DFT results

r2SCAN predicts that MoNi2Si2 (Pbcm) has a net magnetic moment μ of 0.00 Bohr magnetons per atom.
HSE06 predicts that AlZr₂N (No. 194) has a ρ_calc of 5.72 g/cm^3.
r2SCAN predicts that AlGaCr₂V₂ (112̄0) (No. 156) has a work function φ of 4.64 eV.
r2SCAN gives BeMn₂C (No. 166) a net magnetic moment μ of 1.18 Bohr magnetons per atom.
Experiment gives LaPO4 (P21/c) a band gap of 8.7 eV. r²SCAN+rVV10 gives lanthanum(III) phosphate (No. 88) (NM calculation) a computed smallest direct gap of 5.14 eV.
r²SCAN+rVV10 gives Na4CdO3 (P21/c) a volume of 14.3 Å³ per atom.
r²SCAN+U gives TiGeMoO6 (C2/m) a net magnetic moment μ of 0.00 Bohr magnetons per atom.
r2SCAN gives CuIn2GeO6 (C2/m) an E_f of -1.44 eV/atom.
r2SCAN gives Hf3Pd4Bi4 (P-43m) a bulk modulus of 101 GPa.
r²SCAN+DMFT at 600 K with a fixed double counting, paramagnetic gives MnMo₂VB₈ (No. 160) (double counting: fixed, bands: r2scan, kelvin: 600) a paramagnetic DMFT band gap of 0.0 eV, a max. long-lived local moment mz (DMFT, PM phase) of 1.42 μ_B and a largest DMFT instantaneous local moment m_inst along the spin quantisation axis of 2.26 μ_B.
When NiFe2O4 (inverse spinel, Fd-3m) is measured, the ordered moment is 4.73 μB (for Fe, octahedral B site, neutron diffraction). When NiFe2O4 (spinel, Fd-3m) is measured, the saturation magnetisation is 0.34 T (saturation). r²SCAN+U gives diiron nickel tetraoxide (No. 46) a maximum magnetic moment on an individual atom of 3.97 μ_B, a μ_0M_s of 0.00 T and an energy gain of the FM state over the most stable alternative spin configuration of -191 meV per magnetic atom.
r2SCAN predicts that BaB₃C₂N (No. 38) has a computed E_gap of 0.00 eV.
r2SCAN gives Ta₂Hf₂MgC₂ (No. 164) an E_f of -0.59 eV/atom.
r2SCAN gives TiC₈ (No. 191) a ρ_calc of 2.97 g/cm^3, an energy relative to competing phases of 343 meV atom⁻¹, a cohesive energy (E_coh) of 7.16 eV/atom and a Fermi-level density of states of 0.18 per eV per atom.
r²SCAN+U predicts that Hf₂NiSrO₆ (No. 31) has a ρ_calc of 8.05 g/cm^3 and an energy relative to competing phases of 101 meV atom⁻¹.
r2SCAN predicts that In₂ZnSiN₄ (No. 4) has a ρ_calc of 6.17 g/cm^3, an energy relative to competing phases of 84 meV atom⁻¹ and a cohesive energy (E_coh) of 4.21 eV/atom.
HSE06 gives IrTiSrO₆ (No. 149) a computed E_gap of 2.10 eV.
r²SCAN+rVV10 gives AgSc₂O₆P (No. 2) a ρ_calc of 4.50 g/cm^3, an energy relative to competing phases of 115 meV atom⁻¹ and a cohesive energy (E_coh) of 6.05 eV/atom.
r2SCAN predicts that YZr5O9Se2F (Pmm2) has an E_f of -3.41 eV/atom.
r²SCAN+U gives Cu2NiO3 (P-1) a ρ_calc of 6.49 g/cm^3 and an energy relative to competing phases of 32 meV atom⁻¹.
r2SCAN gives Zn₂MnHf (No. 11) a net magnetic moment μ of 0.00 Bohr magnetons per atom.
HSE06 gives ReNbBiO₆ (No. 2) a net magnetic moment μ of 0.00 Bohr magnetons per atom.
HSE06 gives Ca3AsP (Pnma) a computed E_gap of 1.52 eV.
r²SCAN+U gives Mn₃CuF₈ (No. 12) a ρ_calc of 4.20 g/cm^3 and an energy relative to competing phases of 80 meV atom⁻¹.